Calculated properties

α-cristobalite SiO2(101) with 4.9 single silanols per nm², reaction O-Fe(C5H5)* + HCOOH → O-Fe(O2CH)* + CpH (co-reactant's ligand exchange; following O-H* + FeCp2 → O-Fe(C5H5)* + CpH; the grafted Fe is bonded to one O and one OH of the surface), 1.63 nm² cell
functional: r2SCAN+rVV10
length of the newly formed Fe-O bond in the product: 2.19 Å